Calculated properties

CaHfLa2Zn4 (R-3m)
functional: DFT (PBEsol)
cell parameter a: 5.028 Å
unit-cell edge length c: 24.79 Å
calculated density: 6.958 g/cc
mean NN distance: 2.972 Å
shortest Ca nearest-neighbour distance: 3.168 Å
distance from calcium to the furthest atom in its first coordination sphere: 3.556 Å

10H-ZnS (P63mc), +1.5% biaxial strain in the (0001) plane, other dimensions held
functional: HSE06@PBE
calculated band gap: 3.22 eV
observed: unstrained ZnS (zincblende, F-43m): band gap 3.54 eV (300 K, direct)